chalcopyrite CuGaTe2
functional: r²SCAN
CBM effective mass: 0.07 m₀